Task: estimate the r²SCAN result for interstitial C at the Σ9 (221)[1-10] symmetric tilt grain boundary in CsCl-type NiAl (1 solute atom per 0.74 nm²) (remark: not checked against measurements).
Answer: E_seg at the most stable site, relative to a bulk NiAl interstitial site (negative = bound) -1.14 eV